{"formula": "a bilayer of WSSe (Se-W-S from the bottom) on WSSe (S-W-Se from the bottom) in AbA AbA stacking", "case": "at +4% biaxial strain, sites lettered from the bottom, anions in capitals", "xc": "LDA", "remark": "not checked against measurements", "energy relative to AbA BcB stacking [meV per unit cell]": 73.04, "interlayer spacing between the facing atomic planes [Å]": 3.819}
{"formula": "the reaction Al(acac)(CH3)2* → Al(acac)(CH3)* + CH3* on Al/Cu-terminated η2-CuAl(001) (axes b < c < a)", "case": "acac: acetylacetonate", "xc": "rev-vdW-DF2", "remark": "this method puts whole depositions too far uphill", "reaction energy (each species adsorbed separately) [eV]": -0.51}
{"formula": "interstitial H near the interface of amorphous SiO2 on β-Ga2O3(010)", "case": "2.1 Å into the β-Ga2O3 from interface 2, bonded to 1 O at charge +1, bonded to 1 O at charge -1", "xc": "HSE06", "remark": "one site in one model; the H stays a proton, with its electrons on the stack's own atoms", "net spin moment (charge state -1) [μB]": 0.00, "length of the H atom's shortest bond, to O (charge state -1) [Å]": 0.985, "intrinsic atomic orbital (IAO) charge of the H atom (charge state -1) [e]": 0.38}
{"formula": "tetragonal N3Nb4", "sg": "I4/mmm", "case": "Pd impurity, chemical-potential range limited by precipitation of the pure elements or by vacancies forming spontaneously, without other compounds as competing phases", "xc": "RPBE on r2SCAN geometries", "remark": "not checked against measurements", "equilibrium activation energy of diffusion as an interstitial, from its most stable site (Nb-rich) [eV]": 4.61, "equilibrium activation energy of diffusion as an interstitial, from its most stable site (N-rich) [eV]": 5.98}
{"formula": "transition state of the gas-phase reaction Hf(CH3)2Cp2 + SiCl(OSiH3)3 → Hf(CH3)2CpCl + Si(OSiH3)3(cyclo[CHCHCHCHCH])", "case": "singlet path, step 1 of 2; second reactant: a molecular model of a chloride; surface modeled: silica", "xc": "ωB97X-D3(BJ)", "Hf-C distance (bond that the reaction breaks) [Å]": 2.51, "Hf-C Mayer bond order (bond that the reaction breaks)": 1.25, "Si-Cl distance (bond that the reaction breaks) [Å]": 2.78, "Si-Cl Mayer bond order (bond that the reaction breaks)": 0.33, "Hf-Cl distance (bond that the reaction forms) [Å]": 4.68, "Hf-Cl Mayer bond order (bond that the reaction forms)": 0.00}
{"formula": "amorphous Ga-Zn-O with Ga:Zn = 1:2", "case": "O atom (neighbours Ga at 1.94 Å (which has 4 O), Zn at 1.99 Å (4 O), Zn at 2.04 Å (3 O), Ga at 2.10 Å (5 O); 2.61 Å from the defect) at interstitial H (charge -1; as H on metal; nearest metals Zn at 1.6 Å, Zn at 1.7 Å, Ga at 2.5 Å, Zn at 2.9 Å and Zn at 2.9 Å)", "xc": "r2SCAN", "remark": "such values missed their lab check; a learned potential made the glass; usually not the lowest form at this charge; includes a lasting rearrangement of the glass", "quadrupole coupling C_Q of ¹⁷O [MHz]": -2.38, "field-gradient asymmetry η": 0.24}
{"formula": "monoclinic Ga2O3", "case": "Va_O-Li_Ga associate, Ga site: 4-fold O coordination, mean distance 1.84 Å, O site: 3-fold Ga coordination, mean distance 1.91 Å, net moment 1 μB (q = +1) and 0 μB (q = 0)", "xc": "HSE06", "remark": "the host also self-traps holes; such energies were too low in their lab check", "vertical photoionization energy (hole release from charge +1) [eV]": 2.35}
{"formula": "SiHCl3 adsorbed on Si-terminated PtSi(011) (axes b < a < c) precovered with 6.3 Cl per nm²", "case": "1.58 nm² cell", "xc": "rev-vdW-DF2", "net Bader charge on the adsorbate [e]": 0.00, "work function change on adsorption [eV]": 0.17, "highest harmonic wavenumber of the adsorbate [cm-1]": 2235}
{"formula": "single Au atom adsorbed on the H-passivated Ge(100)-2×1 surface with one H per dimer atom", "xc": "r2SCAN+rVV10", "remark": "the adatom is metastable, as it's lower once it enters or rearranges the surface", "distance to the nearest Ge atom (at its lowest site) [Å]": 2.43, "height above the clean surface's outermost atom (at its lowest site) [Å]": -0.09, "Bader charge (at its lowest site) [e]": -0.41, "magnitude of its Hirshfeld spin moment (at its lowest site) [μB]": 0.29}
{"formula": "adsorbed H atom on the Si-terminated Mo3Si(110) surface precovered with 14.8 F atoms/nm²", "case": "surface cell area 1.35 nm²", "xc": "r2SCAN+rVV10//rev-vdW-DF2", "remark": "the same calculation in rev-vdW-DF2 missed its lab check on clean surfaces; the surface itself rearranges; the layer rearranges into a lower form than its reference; may include a further rebuilding of the surface", "formation energy (against H2(g)) [eV]": -0.33, "change in adsorption energy from the clean surface (positive if weaker) [eV]": -0.19}
{"formula": "2H-WSe2 (P63/mmc) doped on the Se site to Cl/(Cl + Se) = 6.25% (2.0×10²¹ cm⁻³)", "case": "layered crystal in bulk form, neutral dopant superlattice, r2SCAN+rVV10 cell parameters of the undoped host, SOC excluded", "xc": "HSE06 on r2SCAN+rVV10 geometries", "remark": "not checked against measurements; the sampled k-points may miss some valleys", "Fermi level above the conduction band edge (undoped host with as many electrons in jellium) [eV]": 0.314}
{"formula": "wurtzite AlN", "sg": "P63mc", "case": "Be on Al's site next to Hf on Al's site, charge +1, C1 symmetry, atom: the defect's Be, with 3 N as neighbours", "xc": "HSE06 at r2SCAN's lattice", "single-atom (Einstein) wavenumber (stiffest axis, with all other atoms held) [cm-1]": 702}